{"compound": "Fe4Co", "space_group": "I4/m", "system": "(110) surface, 4.5 Å film", "method": "BLYP", "calculated energy band gap [eV]": 0.00}
{"compound": "C", "space_group": "Ia-3", "system": "(001) surface, 8.9 Å film, hydrogen-capped", "expt.": "bulk C (diamond, Fd-3m): band gap 5.5 eV (300 K)", "method": "r2SCAN", "calculated energy band gap [eV]": 2.97}